Crystal & Space group & Functional & Longitudinal speed of sound in a polycrystal [km/s] & Transverse speed of sound in a polycrystal [km/s] & Elastic Debye temperature [K] \\
\hline
half-Heusler NbIrSn & - & MACE-MPA-0 (machine-learned potential) & 4.710 & 2.353 & 287.3 \\
Ti₃Mo₅ & Im3̄m & PET-OMat-S (machine-learned potential) & 4.979 & 1.264 & 171.4 \\
TiMo3Si2 & Fmm2 & DFT (PBEsol) & 7.133 & 3.928 & 536.2 \\
GeAs₂ & Pa3̄ & PET-OMAD-S (machine-learned potential) & 4.269 & 2.374 & 288.0 \\